First-principles data

r2SCAN predicts that the H(F) defect in K₂TlGaF₆ [#148] (site fraction 1/18) has a substitution energy of 4.42 eV.
r²SCAN+SOC gives a neutral In vacancy (next to 4 In and 1 Te) in In5Bi2Te [Fmm2] (32-atom cell) a density of states within about 0.4 eV of the Fermi level of 0.403 states/eV per atom.
r2SCAN predicts that the (10-11) surface of CaIr2O6 [P-31m] (13.2 Å film) (remark: doubtful) has a largest spin moment on one atom of 0.880 μB.
r2SCAN predicts that Hf₃TiNi₄Ga₂Bi₂ [#5] has a hole mass (harmonic mean over directions) of 0.620 m_e and an energy of mixing from Hf2Ni2GaBi and Ti2Ni2GaBi in the I-42d structure of 5.963 meV/atom.
r²SCAN-L predicts that Mg₃Sc₄Hf [#123] has a density of states within about 0.4 eV of the Fermi level of 1.103 states/eV per atom.
r²SCAN+D4 predicts that CuSO₄ (copper(II) sulfate) [#11] (remark: not the ground state) has a largest spin moment on one atom of 0.671 μB. In experiments on CuSO4 (CuSO4 type, Pnma), the ordered moment is 0.8 μB (for Cu, neutron diffraction).
MS0 predicts that Sr₃CaZr₄O₁₂ [#6] has a median energy of the optical transitions of 8.913 eV.
OFR2 gives Ti₄C₃Ge [#194] a density of states within about 0.4 eV of the Fermi level of 0.283 states/eV per atom.
r²SCAN+SOC predicts that TaNb₂W₃(1 1 0) [#123] (slab thickness = 9.1 Å) has a surface energy of 2.94 J/m2.
PET-OMat-S (machine-learned potential) predicts that Nb₃MoCo₄Si₄ [#6] has a volume of 13.3 Å³/atom.
r2SCAN predicts that LaAu₃Al₃(0 1 0) [#59] (slab thickness = 10.6 Å) has a density of states within about 0.2 eV of the Fermi level of 0.450 states/eV per atom.
vdW-DF-cx predicts that the (001) surface of NbO2 [P21/c] (7.6 Å film) (remark: doubtful: it includes the strain energy of another functional's geometry) has a surface energy of 1.49 J/m2.
r2SCAN predicts that Mo₃N₂ [#166] has a density of states within about 0.2 eV of the Fermi level of 0.515 states/eV per atom.
r2SCAN gives the Mn(Fe) defect in Fe₄Pd₅ [#139] (site fraction 1/12) a density of states within about 0.4 eV of the Fermi level of 0.658 states/eV per atom, a spin polarisation near the Fermi level of -58.18 %, a net spin moment of the cell of 43.17 μB and a largest spin moment on one atom of 4.028 μB.
r2SCAN predicts that φ-AgIn₂ has a density of states within about 0.4 eV of the Fermi level of 0.364 states/eV per atom.
LDA gives Ba₄MgCd₃ [#229] (remark: doubtful: it includes the strain energy of another functional's geometry) a formation energy of -0.25 eV/atom.
vdW-DF-cx predicts that Pt4GaSi [P4/mmm] has a density of states within about 0.4 eV of the Fermi level of 0.211 states/eV per atom.
PET-MAD-S 1.6 (machine-learned potential) gives CaAu₃Sn₃ [#11] a bulk modulus of 50 GPa.
PBEsol predicts that TlCdInBr₆(112̄0) [#149] (slab thickness = 14.0 Å) has an ionization potential of 6.90 eV.
r2SCAN gives the In(Mo) defect (site 3 of 3) in Mo₇CrN₈ [#156] (site fraction 1/14) a substitution energy of 3.14 eV.
r2SCAN gives Ca₂Pt₂Sn(1 0 0) [#71] (slab thickness = 6.7 Å) a surface energy of 1.00 J/m2.
PBEsol gives the (010) surface of AgCu9 [C2/m] (3.6 Å film) a surface energy of 1.71 J/m2.
rev-vdW-DF2 gives the (11-20) surface of BaMgAuZn [R3m] (7.0 Å film) a computed band gap of 0.00 eV.
r2SCAN predicts that Na2MnSnSe4 [I-4] has a largest spin moment on one atom of 4.362 μB.